DFT results

α-quartz SiO2, boron–copper complex (B_Si–Cu_i), charge -1, spin 1/2, about C2 symmetry, nucleus: O with 2 Si at 1.61 to 1.62 Å, 3.39 Å from the atom with the most spin, mean of 2 alike / hybrid DFT (HSE06) (remark: this charge is never the stable one) / isotropic ¹⁷O hyperfine coupling a: -5.67 MHz / axial ¹⁷O hyperfine coupling b (A∥ = a + 2b): -0.72 MHz / quadrupole coupling eQVzz/h of ¹⁷O: -5.47 MHz / field-gradient asymmetry η: 0.15 / net spin on the atom (in its Voronoi cell): 0.010 electrons / net s spin on the atom (in its PAW sphere): 0.001 electrons
monoclinic HfO2, carbon at the oxygen position, charge -1, spin 1/2, on the O site with 4 Hf at a mean 2.20 Å, about C1 symmetry, nucleus: O with 4 Hf at 2.15 to 2.22 Å, 2.69 Å from the atom with the most spin / hybrid DFT (HSE06) (remark: this charge is never the stable one) / isotropic ¹⁷O hyperfine coupling a: -9.82 MHz / axial ¹⁷O hyperfine coupling b (A∥ = a + 2b): -4.79 MHz / quadrupole coupling eQVzz/h of ¹⁷O: -0.74 MHz / field-gradient asymmetry η: 0.30 / net spin on the atom (in its Voronoi cell): 0.030 electrons / net s spin on the atom (in its PAW sphere): 0.001 electrons